First-principles data

HSE06 run on ZrNbW₂N₂ in Amm2 finished: computed band gap = 0.00 eV
r2SCAN run on BaHfSb₂O₈ in P-3m1 finished: computed band gap = 3.17 eV